Computed values

Within PBE0-D3(BJ)/SMD//B3LYP-D4, the aqueous cleavage of the P-O bond of PO(OH)2-OPO(OH)2 (a cluster model of phosphosilicate glass) by water (helped by H3PO4) (direct mechanism with no adduct intermediate, 3 additional explicit waters, etchant concentration 1 mol/L) (remark: this method missed its lab check) is found to have a relative Gibbs energy of the pre-reactive complex (25 °C, separated reactants as zero) of -55.5 kJ/mol, a Gibbs energy of activation Δ‡G at 25 °C referenced to the separated reactants (P–O bond making and breaking, 2 hydrogen transfers) of 69.0 kJ/mol and a Gibbs free energy of the product complex relative to the separated reactants at 25 °C of -78.1 kJ/mol.